DFT results

Calculations on CH3CH2CH3(a) → CH3CH2CH2(a) + H(a) on CoSi(100)-Co/Si with RPBE//rev-vdW-DF2 (remark: the reactant is unbound in this method, so this means little) yield a transition-state energy relative to the adsorbed reactant of 0.89 eV.

Calculations on the reaction Al(CH3CH(CH2)CH3)2(N(CH3)2)* → Al(CH3CH(CH2)CH3)(N(CH3)2)* + CH3CH(CH2)CH3* on Al/Sc-terminated Al3Sc(111) with rev-vdW-DF2 (remark: this method missed its lab check) yield a transition-state energy relative to the adsorbed reactant of 0.52 eV and an energy of the activated complex relative to the reactant in the gas phase of -1.49 eV.